Simulation summary

Calculations on the reaction Mo(C6H6)(CO)3(g) + 3/4 CH3CH(CH3)OH(g) → Mo(s) + 5/4 C6H6(g) + 3/4 CH3C(CH3)O(g) + 3/2 CO2(g) with r2SCAN+rVV10//rev-vdW-DF2 (remark: this method missed its lab check, putting depositions too far uphill) yield a reaction energy without zero-point or thermal corrections of -0.80 eV, a free energy change of the reaction at 200 °C, 1 bar of each gas of -1.90 eV, a free energy change of the reaction at 300 °C, 1 bar of each gas of -2.11 eV and a free energy change of the reaction at 400 °C, 1 bar of each gas of -2.33 eV.
Calculations on the reaction Ru(CH2CHCHCH2)(PhEt)(g) + 12 NH3(g) → Ru(s) + 12 HCN(g) + 20 H2(g) (PhEt: ethylbenzene) with RPBE//rev-vdW-DF2 (remark: this method missed its lab check, putting depositions too far uphill) yield a reaction energy without zero-point or thermal corrections of 23.79 eV, a free energy change of the reaction at 200 °C, 1 bar of each gas of 7.00 eV, a free energy change of the reaction at 300 °C, 1 bar of each gas of 4.46 eV and a free energy change of the reaction at 400 °C, 1 bar of each gas of 1.86 eV.